DFT results

Q: What does r2SCAN + spin-orbit coupling give for MnTi<sub>4</sub>S<sub>8</sub> [C2/m]?
A: The Mn orbital magnetic moment (spin quantization axis along b) is 0.009 μB and the local orbital moment on Mn with [0.47 0 1] as the spin quantisation axis is 0.009 μB.